DFT results

the insertion InCl + H$_3$Si–SiH$_3$ → H$_3$Si–InCl–SiH$_3$ was studied in CCSD(T) (PySCF, basis: cc-pV(T+d)Z), where its singlet-triplet gap of the attacker equals 325.52 kJ/mol.